When NaCl-type baria is calculated with AMSET (on r2SCAN's bands), the mobility of electrons in the photodiode is 28.6 cm²/(V s) and the mobility of holes in the photodiode is 8.1 cm²/(V s).
We ran AMSET (on HSE06's bands) on Al₂MoO₆ (P4₂/mnm, No. 136) (wavelength: 193, thickness: 2000, diameter: 80, bias: 5, gap: HSE06, bands: hse06) and found that its mobility of electrons in the photodiode is 50.2 cm²/(V s) and its mobility of holes in the photodiode is 29.4 cm²/(V s).
We ran AMSET (on r2SCAN's bands) on orthorhombic perovskite strontium zirconium trioxide (Pnma, No. 62) and found that its mobility of electrons in the photodiode is 32.0 cm²/(V s) and its mobility of holes in the photodiode is 4.4 cm²/(V s).
We ran AMSET (on r2SCAN's bands) on strontium metagermanate (P1̄, No. 2) and found that its mobility of electrons in the photodiode is 32.2 cm²/(V s) and its mobility of holes in the photodiode is 0.4 cm²/(V s).
We ran AMSET (on r2SCAN's bands) on hexagonal YGaO₃ (P6₃cm, No. 185) and found that its mobility of electrons in the photodiode is 146.8 cm²/(V s) and its mobility of holes in the photodiode is 8.3 cm²/(V s).
When La2S3 (Pnma) is calculated with AMSET (on r2SCAN's bands), the mobility of electrons in the photodiode is 46.5 cm²/(V s) and the mobility of holes in the photodiode is 14.0 cm²/(V s).
We ran AMSET (on r2SCAN's bands) on HfTeO₅ (P2₁/c, No. 14) (wavelength: 193, thickness: 2000, diameter: 80, bias: 5, gap: HSE06, bands: semilocal) and found that its mobility of electrons in the photodiode is 28.0 cm²/(V s) and its mobility of holes in the photodiode is 4.8 cm²/(V s).
We ran AMSET (on r2SCAN's bands) on ZrGeTe₄ (Cmc2₁, No. 36) (wavelength: 2000, thickness: 2000, diameter: 20, bias: 3, gap: HSE06, bands: semilocal) and found that its mobility of electrons in the photodiode is 163.6 cm²/(V s) and its mobility of holes in the photodiode is 154.6 cm²/(V s).
We ran AMSET (on r2SCAN's bands) on Mg₂HgTe₃ (Cc, No. 9) and found that its mobility of electrons in the photodiode is 142.9 cm²/(V s) and its mobility of holes in the photodiode is 17.0 cm²/(V s).
When CsHg₂Br₄ (P1, No. 1) (wavelength: 200, thickness: 2000, diameter: 80, bias: 5, gap: HSE06, bands: semilocal) is calculated with AMSET (on r2SCAN's bands), the mobility of electrons in the photodiode is 5.4 cm²/(V s) and the mobility of holes in the photodiode is 0.6 cm²/(V s).
When chalcopyrite magnesium silicon arsenide (I4̄2d, No. 122) is calculated with AMSET (on HSE06's bands), the mobility of electrons in the photodiode is 404.0 cm²/(V s) and the mobility of holes in the photodiode is 339.3 cm²/(V s).
We ran AMSET (on r2SCAN's bands) on perovskite calcium metastannate and found that its mobility of electrons in the photodiode is 70.0 cm²/(V s) and its mobility of holes in the photodiode is 3.2 cm²/(V s).